First-principles data

r²SCAN+U gives NaMnFeO4 in P-1 a formation energy of -1.9 eV atom⁻¹. r²SCAN+rVV10 predicts that Si₂(CN₂)N₂ in C2 has a formation energy of -0.8 eV atom⁻¹.